DFT results

PBEsol predicts that LuCo2Tl in Pmma has a formation energy of -0.15 eV per atom.
r2SCAN+U gives MnFeF5 in P21/c a shear modulus G of 28 GPa and an E of 73 GPa.
r²SCAN gives Ba2O in P3m1 a density ρ of 4.71 g/cc, a cohesive energy per atom of 4.01 eV per atom and a DOS at EF of 0.512 per eV per atom.
r2SCAN+U gives Cr3S4 in I41/amd a shear modulus G of 34 GPa and an E of 89 GPa.
r²SCAN predicts that WGa9 in C2/m has a density ρ of 6.97 g/cc, an energy above the convex hull of competing phases of 81 meV per atom, a cohesive energy per atom of 3.32 eV per atom and a DOS at EF of 0.20 per eV per atom.
r2SCAN+rVV10 predicts that Bi2Ga4O8(O2) in Pnma has a formation energy of -1.74 eV per atom.
r2SCAN+rVV10 gives LaVS4 in P4/nbm a density ρ of 3.76 g/cc, an energy above the convex hull of competing phases of 219 meV per atom and a cohesive energy per atom of 4.98 eV per atom.
r²SCAN gives Ba3ScInN4 in C2/c a largest atom-resolved magnetic moment of 0.22 Bohr magnetons, a Js of 0.00 T, a magnitude of the spin polarisation P at the Fermi energy of 0.00 % and a FM stabilisation energy against the most favourable competing order of -30.1 meV per magnetic atom.